Computed values

A V_Ti center in Cs3LiTi7O16 in P1 (at (0.2, 0.1, 0.62), Wyckoff 1a) was studied in r2SCAN with HSE06 band edges, where its N_unpaired (q = -2) equals 0.00 and its N_unpaired (q = -4) equals 0.00.